Simulation summary

When triclinic BeMnFeNi [#1] is calculated with GGA-PBE, the unit cell dimension a is 4.408 Å, the cell parameter along the b axis is 6.475 Å and the c-axis length is 6.574 Å.